tetragonal ordered Ba₀.₇₅Sr₀.₂₅FCl (space group I4mm) | PBE+SOC (remark: doubtful: it includes the strain energy of another functional's geometry) | energy of mixing from BaFCl and SrFCl in the P4/nmm structure: 8.106 meV/atom